Q: What does RPBE on rescaled rev-vdW-DF2 geometries give for subsurface interstitial B in stepped Mo(321) (1.8 boron atoms per nm², in the most stable of the sites lying up to 2.15 Å under the surface) (remark: the same calculation in rev-vdW-DF2 missed its lab check on pure metals)?
A: The formation energy of absorbed B from gas-phase BH₃ with 3/2 H₂(g) as by-product (negative means exothermic) is -0.05 eV and the energy referenced to boron adsorbed on the surface is 0.95 eV.

Task: estimate the rev-vdW-DF2 result for subsurface carbon occupying an interstitial position in Nb(110) (C areal density 1.6 nm⁻², energetically preferred site between 2.15 and 4.3 Å deep) (remark: this method missed its lab check on pure metals).
Answer: absorption energy (C referenced to gas-phase CH₄ − 2 H₂, negative = exothermic) 0.20 eV and energy referenced to carbon adsorbed on the surface -0.13 eV

Task: estimate the rev-vdW-DF2 result for subsurface chlorine occupying an interstitial position in Si-terminated NiSi₂(111) (2.0 chlorine atoms per nm², in the most stable of the sites lying up to 2.58 Å under the surface) (remark: this method missed its lab check on pure metals; a host atom moved far off its site; metastable, as a structure with a displaced host atom lies over 1 eV lower).
Answer: absorption energy of chlorine with respect to gaseous HCl minus half a molecule of H₂ (negative values are exothermic) 4.39 eV and energy referenced to chlorine adsorbed on the surface 5.68 eV

Q: What does BEEF-vdW on rescaled rev-vdW-DF2 geometries give for subsurface interstitial F under the Si-terminated Mo3Si(110) surface (1.5 F atoms/nm², most stable site up to 2.15 Å deep) (remark: the same calculation in rev-vdW-DF2 missed its lab check on pure metals)?
A: The absorption energy of fluorine with respect to gaseous HF minus half a molecule of H₂ (negative values are exothermic) is 4.26 eV and the energy referenced to fluorine adsorbed on the surface is 5.41 eV.

Task: estimate the RPBE on rescaled rev-vdW-DF2 geometries result for subsurface interstitial F under the Al-terminated γ-TiAl(110) surface (indices of the four-atom cell, 1.5 F atoms/nm², most stable site up to 2.15 Å deep) (remark: the same calculation in rev-vdW-DF2 missed its lab check on pure metals).
Answer: absorption energy of fluorine with respect to gaseous HF minus half a molecule of H₂ (negative values are exothermic) 1.13 eV and energy referenced to fluorine adsorbed on the surface 2.40 eV

Q: What does r²SCAN+rVV10 on rescaled rev-vdW-DF2 geometries give for subsurface interstitial C under the Co/Si-terminated CoSi(100) surface (1.3 C atoms/nm², most stable site 2.15 to 4.3 Å deep) (remark: the same calculation in rev-vdW-DF2 missed its lab check on pure metals; the slab may have a lower magnetic state; the clean slab may be magnetic)?
A: The absorption energy (C referenced to gas-phase CH₄ − 2 H₂, negative = exothermic) is 5.22 eV.

Task: estimate the rev-vdW-DF2 result for subsurface nitrogen occupying an interstitial position in W(110) (N areal density 1.8 nm⁻², energetically preferred site between 2.15 and 4.3 Å deep) (remark: this method missed its lab check on pure metals).
Answer: formation energy of absorbed N from gas-phase NH₃ with 3/2 H₂(g) as by-product (negative means exothermic) 1.96 eV and energy referenced to nitrogen adsorbed on the surface 3.09 eV

Task: estimate the rev-vdW-DF2 result for an interstitial H atom in the subsurface layers of the Al/Ni-terminated NiAl(110) slab (H areal density 1.4 nm⁻², energetically preferred site between 2.15 and 4.3 Å deep) (remark: this method missed its lab check on pure metals).
Answer: E_abs = E(host + H) − E(host) − ½ E(H₂, gas) 0.77 eV and energy referenced to hydrogen adsorbed on the surface 1.11 eV

Q: What does BEEF-vdW on rescaled rev-vdW-DF2 geometries give for subsurface carbon occupying an interstitial position in Rh(100) (C areal density 1.7 nm⁻², energetically preferred site between 2.15 and 4.3 Å deep) (remark: the same calculation in rev-vdW-DF2 missed its lab check on pure metals)?
A: The absorption energy (C referenced to gas-phase CH₄ − 2 H₂, negative = exothermic) is 2.07 eV and the energy referenced to carbon adsorbed on the surface is 1.24 eV.

Q: What does rev-vdW-DF2 give for subsurface carbon occupying an interstitial position in Al-terminated RuAl(100) (1.4 carbon atoms per nm², in the most stable of the sites lying up to 2.15 Å under the surface) (remark: this method missed its lab check on pure metals)?
A: The absorption energy (C referenced to gas-phase CH₄ − 2 H₂, negative = exothermic) is 2.93 eV and the energy referenced to carbon adsorbed on the surface is 0.49 eV.

Q: What does r²SCAN+rVV10 on rescaled rev-vdW-DF2 geometries give for subsurface interstitial O under the Cu(100) surface (1.7 O atoms/nm², most stable site up to 2.15 Å deep) (remark: the same calculation in rev-vdW-DF2 missed its lab check on pure metals)?
A: The absorption energy (μ_O = E(H₂O) − E(H₂), gas-phase references, exothermic negative) is 2.69 eV and the energy referenced to oxygen adsorbed on the surface is 2.61 eV.

Task: estimate the RPBE on rescaled rev-vdW-DF2 geometries result for subsurface interstitial Cl under the Si-terminated C54-TiSi2(111) surface (axes a < b < c, 1.5 Cl atoms/nm², most stable site 2.15 to 4.3 Å deep) (remark: the same calculation in rev-vdW-DF2 missed its lab check on pure metals; the clean surface is partly reconstructed; metastable, as a structure with a displaced host atom lies over 1 eV lower).
Answer: absorption energy of chlorine with respect to gaseous HCl minus half a molecule of H₂ (negative values are exothermic) 4.47 eV and energy referenced to chlorine adsorbed on the surface 5.09 eV

Q: What does r²SCAN+rVV10 on rescaled rev-vdW-DF2 geometries give for subsurface boron occupying an interstitial position in Pt(111) (2.1 boron atoms per nm², in the most stable of the sites lying up to 2.15 Å under the surface) (remark: the same calculation in rev-vdW-DF2 missed its lab check on pure metals)?
A: The formation energy of absorbed B from gas-phase BH₃ with 3/2 H₂(g) as by-product (negative means exothermic) is -2.11 eV and the energy referenced to boron adsorbed on the surface is -0.42 eV.

Task: estimate the BEEF-vdW on rescaled rev-vdW-DF2 geometries result for Si-terminated tetragonal WSi₂(112) with subsurface interstitial N (1.2 nitrogen atoms per nm², in the most stable of the sites lying up to 2.15 Å under the surface) (remark: the same calculation in rev-vdW-DF2 missed its lab check on pure metals).
Answer: formation energy of absorbed N from gas-phase NH₃ with 3/2 H₂(g) as by-product (negative means exothermic) 2.07 eV and energy referenced to nitrogen adsorbed on the surface 2.11 eV

Q: What does rev-vdW-DF2 give for subsurface interstitial B under the Ru/Si-terminated CsCl-type RuSi(110) surface (1.4 boron atoms per nm², in the most stable of the sites lying up to 2.15 Å under the surface) (remark: this method missed its lab check on pure metals; a host atom moved far off its site)?
A: The formation energy of absorbed B from gas-phase BH₃ with 3/2 H₂(g) as by-product (negative means exothermic) is 0.06 eV and the energy referenced to boron adsorbed on the surface is 0.16 eV.

Task: estimate the BEEF-vdW on rescaled rev-vdW-DF2 geometries result for an interstitial B atom beneath the θ-CuAl₂(001) surface with Al termination (1.4 boron atoms per nm², in the most stable of the sites lying up to 2.15 Å under the surface) (remark: the same calculation in rev-vdW-DF2 missed its lab check on pure metals).
Answer: formation energy of absorbed B from gas-phase BH₃ with 3/2 H₂(g) as by-product (negative means exothermic) 0.41 eV and energy referenced to boron adsorbed on the surface 0.42 eV

Q: What does rev-vdW-DF2 give for an interstitial F atom in the subsurface layers of the Al/Rh-terminated RhAl(110) slab (F areal density 1.3 nm⁻², energetically preferred site between 2.15 and 4.3 Å deep) (remark: this method missed its lab check on pure metals)?
A: The absorption energy of fluorine with respect to gaseous HF minus half a molecule of H₂ (negative values are exothermic) is 3.62 eV.

Q: What does rev-vdW-DF2 give for subsurface interstitial F under the Al/Co-terminated CoAl(110) surface (1.5 F atoms/nm², most stable site up to 2.15 Å deep) (remark: this method missed its lab check on pure metals)?
A: The absorption energy of fluorine with respect to gaseous HF minus half a molecule of H₂ (negative values are exothermic) is 2.99 eV and the energy referenced to fluorine adsorbed on the surface is 3.90 eV.

Task: estimate the BEEF-vdW on rescaled rev-vdW-DF2 geometries result for Si-terminated tetragonal MoSi₂(112) with subsurface interstitial N (1.2 nitrogen atoms per nm², in the most stable of the sites lying up to 2.15 Å under the surface) (remark: the same calculation in rev-vdW-DF2 missed its lab check on pure metals).
Answer: formation energy of absorbed N from gas-phase NH₃ with 3/2 H₂(g) as by-product (negative means exothermic) 1.93 eV and energy referenced to nitrogen adsorbed on the surface 1.94 eV

Q: What does BEEF-vdW on rescaled rev-vdW-DF2 geometries give for subsurface interstitial B under the Si-terminated TaSi2(10-12) surface (1.0 B atoms/nm², most stable site 2.15 to 4.3 Å deep) (remark: the same calculation in rev-vdW-DF2 missed its lab check on pure metals)?
A: The formation energy of absorbed B from gas-phase BH₃ with 3/2 H₂(g) as by-product (negative means exothermic) is -0.13 eV and the energy referenced to boron adsorbed on the surface is 0.69 eV.

Q: What does rev-vdW-DF2 give for subsurface interstitial H under the Ni-terminated δ-Ni2Si(100) surface (axes b < a < c, 1.9 H atoms/nm², most stable site 2.15 to 4.3 Å deep) (remark: this method missed its lab check on pure metals; the clean slab may be magnetic)?
A: The E_abs = E(host + H) − E(host) − ½ E(H₂, gas) is 0.85 eV.

Task: estimate the rev-vdW-DF2 result for subsurface interstitial F under the Al/Ir-terminated IrAl(110) surface (2.0 F atoms/nm², most stable site 2.15 to 4.3 Å deep) (remark: this method missed its lab check on pure metals).
Answer: absorption energy of fluorine with respect to gaseous HF minus half a molecule of H₂ (negative values are exothermic) 4.52 eV

Q: What does rev-vdW-DF2 give for subsurface interstitial P under the Ni/Si-terminated NiSi(111) surface (axes b < a < c, 1.3 P atoms/nm², most stable site up to 2.15 Å deep) (remark: this method missed its lab check on pure metals; metastable, as a structure with a displaced host atom lies over 1 eV lower)?
A: The formation energy of absorbed P from gas-phase PH₃ with 3/2 H₂(g) as by-product (negative means exothermic) is 2.11 eV and the energy referenced to phosphorus adsorbed on the surface is 3.41 eV.

Q: What does BEEF-vdW on rescaled rev-vdW-DF2 geometries give for subsurface interstitial F under the Al/Sc-terminated Al3Sc(111) surface (1.1 F atoms/nm², most stable site up to 2.15 Å deep) (remark: the same calculation in rev-vdW-DF2 missed its lab check on pure metals)?
A: The absorption energy of fluorine with respect to gaseous HF minus half a molecule of H₂ (negative values are exothermic) is 0.25 eV and the energy referenced to fluorine adsorbed on the surface is 2.02 eV.

Task: estimate the RPBE on rescaled rev-vdW-DF2 geometries result for subsurface phosphorus occupying an interstitial position in Si-terminated CoSi₂(111) (P areal density 2.0 nm⁻², energetically preferred site between 2.58 and 5.16 Å deep) (remark: the same calculation in rev-vdW-DF2 missed its lab check on pure metals; the thin clean slab is slightly more stable with its upper planes slid; metastable, as a structure with a displaced host atom lies over 1 eV lower).
Answer: formation energy of absorbed P from gas-phase PH₃ with 3/2 H₂(g) as by-product (negative means exothermic) 2.88 eV and energy referenced to phosphorus adsorbed on the surface 3.11 eV

Task: estimate the RPBE on rescaled rev-vdW-DF2 geometries result for subsurface interstitial S under the Ir(111) surface (1.7 S atoms/nm², most stable site up to 2.15 Å deep) (remark: the same calculation in rev-vdW-DF2 missed its lab check on pure metals; metastable, as a structure with a displaced host atom lies lower).
Answer: absorption energy (μ_S = E(H₂S) − E(H₂), gas-phase references, exothermic negative) 2.26 eV and energy referenced to sulfur adsorbed on the surface 4.10 eV

Task: estimate the RPBE on rescaled rev-vdW-DF2 geometries result for subsurface oxygen occupying an interstitial position in Si-terminated NbSi₂(101̄2) (O areal density 1.0 nm⁻², energetically preferred site between 2.15 and 4.3 Å deep) (remark: the same calculation in rev-vdW-DF2 missed its lab check on pure metals).
Answer: absorption energy (μ_O = E(H₂O) − E(H₂), gas-phase references, exothermic negative) 1.85 eV and energy referenced to oxygen adsorbed on the surface 2.93 eV

Task: estimate the RPBE on rescaled rev-vdW-DF2 geometries result for subsurface oxygen occupying an interstitial position in Ta(110) (O areal density 1.6 nm⁻², energetically preferred site between 2.15 and 4.3 Å deep) (remark: the same calculation in rev-vdW-DF2 missed its lab check on pure metals).
Answer: absorption energy (μ_O = E(H₂O) − E(H₂), gas-phase references, exothermic negative) -0.88 eV and energy referenced to oxygen adsorbed on the surface 1.50 eV

Q: What does RPBE on rescaled rev-vdW-DF2 geometries give for subsurface chlorine occupying an interstitial position in Al-terminated Al₃Ta(110) (Cl areal density 1.4 nm⁻², energetically preferred site between 2.15 and 5 Å deep) (remark: the same calculation in rev-vdW-DF2 missed its lab check on pure metals; metastable, as a structure with a displaced host atom lies over 1 eV lower)?
A: The absorption energy of chlorine with respect to gaseous HCl minus half a molecule of H₂ (negative values are exothermic) is 5.78 eV and the energy referenced to chlorine adsorbed on the surface is 7.05 eV.

Task: estimate the BEEF-vdW on rescaled rev-vdW-DF2 geometries result for subsurface hydrogen occupying an interstitial position in Al(111) (2.0 hydrogen atoms per nm², in the most stable of the sites lying up to 2.15 Å under the surface) (remark: the same calculation in rev-vdW-DF2 missed its lab check on pure metals).
Answer: E_abs = E(host + H) − E(host) − ½ E(H₂, gas) 0.84 eV and energy referenced to hydrogen adsorbed on the surface 0.49 eV

Q: What does rev-vdW-DF2 give for subsurface interstitial B under the ferromagnetic Co(0001) surface (2.1 boron atoms per nm², in the most stable of the sites lying up to 2.15 Å under the surface) (remark: this method missed its lab check on pure metals)?
A: The formation energy of absorbed B from gas-phase BH₃ with 3/2 H₂(g) as by-product (negative means exothermic) is -0.55 eV and the energy referenced to boron adsorbed on the surface is -0.11 eV.

Task: estimate the rev-vdW-DF2 result for subsurface nitrogen occupying an interstitial position in Ru(0001) (N areal density 1.7 nm⁻², energetically preferred site between 2.15 and 4.3 Å deep) (remark: this method missed its lab check on pure metals).
Answer: formation energy of absorbed N from gas-phase NH₃ with 3/2 H₂(g) as by-product (negative means exothermic) 2.66 eV and energy referenced to nitrogen adsorbed on the surface 3.04 eV